Computed values

We ran unimolecular rate theory on ωB97M(2)//PBE0-D3(BJ) on gaseous Sc(N(CH3)2)3 (10 Pa in 100 Pa of N2) (remark: the same calculation in ωB97M-V missed its lab check on main-group rates; the vapour is mostly oligomers, which may decompose faster; faster routes may be missing) and found that its log10 of an upper bound on the total one-step unimolecular decomposition rate by way of monomers in s⁻¹ (100 °C) is -19.7, its log10 of an upper bound on the total one-step unimolecular decomposition rate by way of monomers in s⁻¹ (200 °C) is -10.0, its log10 of an upper bound on the total one-step unimolecular decomposition rate by way of monomers in s⁻¹ (300 °C) is -3.7, its log10 of an upper bound on the total one-step unimolecular decomposition rate by way of monomers in s⁻¹ (400 °C) is 0.7 and its temperature at which an upper bound on the total one-step unimolecular decomposition rate by way of monomers reaches 0.01 s⁻¹ is 335 °C.